DFT results

## am-SiO<sub>2</sub> with a surface OH concentration of 4.1 per nm², C atom (in C3H6O; bonded to 3 H and C; C-C 1.51 Å) of reacted acetone (inserted into a surface Si-O bond), adsorbed at an areal density of 0.69/nm²
HSE06 ΔSCF on r2SCAN+rVV10 geometries results
remark: not checked against measurements; one small patch, and a learned potential made the glass; the surface is metastable, as it has a lower form; other products may be lower
core-level C 1s binding-energy shift (relative to C bonded to 3 H and C in gaseous acetone): -0.71 eV

## Ru(0001), with a quarter layer of O in hcp hollows (2×2), C atom (bonded to H, C and N; C-C 1.36 Å, C-N 1.37 Å) of intact adsorbed imidazole, coverage 0.99 per nm²
PBEsol ΔSCF on r2SCAN+rVV10 geometries results
remark: not checked against measurements; the hole is probably overscreened in this small cell
core-level C 1s binding-energy shift (relative to C bonded to H, C and N in gaseous imidazole, 1.37 and 1.37 Å from its heavy neighbours, after adding the adsorbate-free surface's work function): -0.24 eV

## clean Mo(110), C atom (in C4H12NSi; bonded to 3 H and N; one of 2 alike) of reacted SiMe3(NMe2) (split into C4H12NSi (on Mo) and CH3 (on Mo)), adsorbed at an areal density of 0.89/nm²
RPBE ΔSCF on r2SCAN+rVV10 geometries results
remark: not checked against measurements; other products may be lower
core-level C 1s binding-energy shift (relative to C bonded to 3 H and N in gaseous SiMe3(NMe2), after adding the adsorbate-free surface's work function): -1.04 eV